DFT results

[GW (G0W0 from PBEsol)] rhombohedral Al2CS (R3m), +2% uniaxial strain parallel to [11-20]: calculated electronic band gap = 1.5 eV